DFT results

O/Ru(0001) at a coverage of 1.3 atoms/nm², recoil ejection of Ru from the surface, kick along the outward normal to the Ru atom, which has 9 Ru-Ru and 1 Ru-O bonds to the surface and lies 1.09 Å below the highest atom, 0.76 nm² cell at 0 K, one trajectory after a recoil of 9.393 eV; r2SCAN molecular dynamics; potential energy gain after 131.2 fs: 7.81 eV; potential energy gain after 167.2 fs: 8.24 eV; potential energy gain after 209.2 fs: 8.25 eV
F_O-doped cubic SrTiO₃ (Pm-3m) at 2.08% O-site occupancy (1.0×10^21 cm^-3), periodic array of neutral dopants, at the undoped r2SCAN lattice, no spin-orbit coupling; LAK on r2SCAN geometries (remark: not checked against measurements; forms that distort the whole host were lower); electron–dopant scattering potential (rms matrix element × cell volume) for states 0.80 Å⁻¹ apart and 0.09 eV from the band edge: 3 eV Å³
Al₃InP₄ in P4̄3m, no. 215, Hᵢ, an ordered alloy, with the pure elements as reservoirs; r2SCAN with HSE06 band edges (remark: a lower state may be missing; not checked against measurements); formation energy with the Fermi level at midgap: 1.29 eV; favored charge state for the Fermi level at the gap center: 1 e
gas-phase dissociation SbMe2(OSiMe3)⁺ → SbMe2 + OSiMe3⁺ (rearranged); ωB97M-V//ωB97X-D3(BJ) (remark: not checked against measurements); dissociation energy at 0 K: 1.64 eV